HSE06 predicts that an interstitial B atom (Bᵢ) in cubic Dy₂O₃ has a d_min(B–O), q = +3 of 1.38 angstrom, a d_min(B–O), q = +1 of 1.40 angstrom, a d_min(B–O), q = 0 of 1.48 angstrom and a d_min(B–O), q = -1 of 1.56 angstrom.